Calculated properties

When the (50-52) TB in WC-type TaN is calculated with DFT-r2SCAN (remark: not checked against measurements), the work of cohesion of the perfect crystal across the grain-boundary planes is 6.26 J/m².
When the Σ3 (22-1)/(001)[1-10] asymmetric tilt grain boundary in rock-salt HfN is calculated with DFT-r2SCAN (remark: not checked against measurements), the work of cohesion of the perfect crystal across the grain-boundary planes is 4.11 J/m².
When the (11-24)[1-100] symmetric tilt grain boundary in AlB2-type TiB2 is calculated with DFT-r2SCAN (remark: not checked against measurements), the work of cohesion of the perfect crystal across the grain-boundary planes is 8.03 J/m².
We ran DFT-r2SCAN on the Σ15 (5-12)[11-2] symmetric tilt grain boundary in bcc Fe (remark: not checked against measurements) and found that its work of cohesion of the perfect crystal across the grain-boundary planes is 5.16 J/m².
When the Σ3 (110)/(114)[1-10] asymmetric tilt grain boundary in rock-salt TiC is calculated with DFT-r2SCAN (remark: not checked against measurements), the work of cohesion of the perfect crystal across the grain-boundary planes is 7.29 J/m².
When a (32-52) twin in hexagonal close-packed hafnium is calculated with DFT-r2SCAN (remark: not checked against measurements), the work of cohesion of the perfect crystal across the grain-boundary planes is 4.18 J/m².
We ran DFT-r2SCAN on the Σ25 (430)[001] symmetric tilt grain boundary in rock-salt ZrN (remark: not checked against measurements) and found that its work of cohesion of the perfect crystal across the grain-boundary planes is 5.08 J/m².
When the fcc Ag Σ25(430)[001] STGB is calculated with DFT-r2SCAN (remark: not checked against measurements), the work of cohesion of the perfect crystal across the grain-boundary planes is 2.24 J/m².